BEEF-vdW on rescaled rev-vdW-DF2 geometries run on migration of the O atom deeper into tetragonal MoSi2 at its Si-terminated (112) surface, the most weakly bound atom of an adsorbed layer of 9.7 O atoms/nm² (8 per cell), with the others left on the surface, from its most stable site up to 2.15 Å deep to that 2.15 to 4.3 Å deep (remark: not checked against measurements; the layer reconstructs the surface, and other reconstructions may be lower; a whole plane shifted sideways, so it may depend on the slab's size; metastable, as a structure with a displaced host atom lies over 1 eV lower; not the effective barrier, as the route passes a lower minimum that would trap the atom) finished: saddle-point energy relative to the initial site, ZPE not included = 3.31 eV